PBE gives a sheet of Mo2SeS3 (+1.6% uniaxial strain along a shortest lattice vector) an IP of 5.7 eV.